Q: What does DFT-HSE06 give for migration of the W interstitial in zirconium(IV) silicate in I41/amd, #141 (path: the lowest for long-range travel along one line, charge +2) (remark: a change of spin could lower the barrier; the supercell may bias an open shell's anisotropy; not checked against measurements)?
A: The lowest eigenvalue of the saddle-point elastic dipole tensor relative to the orientation-averaged ground state (positive for lattice expansion) is -3.9 eV, the middle principal value of the elastic dipole difference between the transition state and the orientational average of the ground state, positive for expansion is 4.2 eV and the largest principal value of the saddle-point elastic dipole tensor relative to the orientationally averaged ground-state dipole tensor (positive for lattice expansion) is 11.1 eV.

Q: What does DFT-r2SCAN give for migration of the Fe interstitial in sinoite (disilicon dinitride oxide) (path: the lowest for long-range travel along one line, charge +2) (remark: the supercell may bias an open shell's anisotropy; not checked against measurements)?
A: The lowest eigenvalue of the saddle-point elastic dipole tensor relative to the orientation-averaged ground state (positive for lattice expansion) is 3.4 eV, the middle principal value of the elastic dipole difference between the transition state and the orientational average of the ground state, positive for expansion is 6.8 eV and the largest principal value of the saddle-point elastic dipole tensor relative to the orientationally averaged ground-state dipole tensor (positive for lattice expansion) is 13.6 eV.

Task: estimate the DFT-r2SCAN result for migration of the Mo interstitial in c-boron nitride (path: the lowest for long-range travel, charge +2) (remark: a rival form or path lies close; not checked against measurements).
Answer: lowest eigenvalue of the saddle-point elastic dipole tensor relative to the orientation-averaged ground state (positive for lattice expansion) -24.6 eV, middle principal value of the elastic dipole difference between the transition state and the orientational average of the ground state, positive for expansion -5.2 eV and largest principal value of the saddle-point elastic dipole tensor relative to the orientationally averaged ground-state dipole tensor (positive for lattice expansion) 4.6 eV

Task: estimate the DFT-r2SCAN result for migration of the B interstitial in cadmium(II) telluride (path: the lowest for long-range travel, charge +3) (remark: not checked against measurements).
Answer: lowest eigenvalue of the saddle-point elastic dipole tensor relative to the orientation-averaged ground state (positive for lattice expansion) -7.4 eV, middle principal value of the elastic dipole difference between the transition state and the orientational average of the ground state, positive for expansion -5.8 eV and largest principal value of the saddle-point elastic dipole tensor relative to the orientationally averaged ground-state dipole tensor (positive for lattice expansion) -1.9 eV

Q: What does DFT-HSE06 give for Cr migration by the interstitial mechanism in rutile GeO2 in P42/mnm (path: the lowest for long-range travel along one line, charge +3) (remark: a rival form or path lies close; the supercell may bias an open shell's anisotropy; not checked against measurements)?
A: The lowest eigenvalue of the saddle-point elastic dipole tensor relative to the orientation-averaged ground state (positive for lattice expansion) is -11.3 eV, the middle principal value of the elastic dipole difference between the transition state and the orientational average of the ground state, positive for expansion is 5.9 eV and the largest principal value of the saddle-point elastic dipole tensor relative to the orientationally averaged ground-state dipole tensor (positive for lattice expansion) is 16.6 eV.

Q: What does DFT-r2SCAN give for migration of the As interstitial in bixbyite yttrium sesquioxide (path: the lowest for long-range travel, charge +3) (remark: not checked against measurements)?
A: The lowest eigenvalue of the saddle-point elastic dipole tensor relative to the orientation-averaged ground state (positive for lattice expansion) is -1.0 eV, the middle principal value of the elastic dipole difference between the transition state and the orientational average of the ground state, positive for expansion is 5.3 eV and the largest principal value of the saddle-point elastic dipole tensor relative to the orientationally averaged ground-state dipole tensor (positive for lattice expansion) is 14.2 eV.

Q: What does DFT-HSE06 give for Ca-vacancy-assisted migration of Ca-site Ga in cubic calcium difluoride (path: the lowest for long-range travel, charge -1) (remark: a rival form or path lies close; not checked against measurements)?
A: The lowest eigenvalue of the saddle-point elastic dipole tensor relative to the orientation-averaged ground state (positive for lattice expansion) is -4.9 eV, the middle principal value of the elastic dipole difference between the transition state and the orientational average of the ground state, positive for expansion is 4.7 eV and the largest principal value of the saddle-point elastic dipole tensor relative to the orientationally averaged ground-state dipole tensor (positive for lattice expansion) is 14.1 eV.

Task: estimate the DFT-r2SCAN result for migration of the In interstitial in wurtzite beryllium monoxide in P63mc, #186 (path: the lowest for long-range travel, charge +1) (remark: a rival form or path lies close; not checked against measurements).
Answer: lowest eigenvalue of the saddle-point elastic dipole tensor relative to the orientation-averaged ground state (positive for lattice expansion) -3.1 eV, middle principal value of the elastic dipole difference between the transition state and the orientational average of the ground state, positive for expansion 2.2 eV and largest principal value of the saddle-point elastic dipole tensor relative to the orientationally averaged ground-state dipole tensor (positive for lattice expansion) 18.1 eV

Q: What does DFT-PBEsol give for migration of the La interstitial in theta-aluminum(III) oxide (path: the lowest for long-range travel along one line, charge +3) (remark: a rival form or path lies close; not checked against measurements)?
A: The lowest eigenvalue of the saddle-point elastic dipole tensor relative to the orientation-averaged ground state (positive for lattice expansion) is -4.1 eV, the middle principal value of the elastic dipole difference between the transition state and the orientational average of the ground state, positive for expansion is 5.7 eV and the largest principal value of the saddle-point elastic dipole tensor relative to the orientationally averaged ground-state dipole tensor (positive for lattice expansion) is 19.2 eV.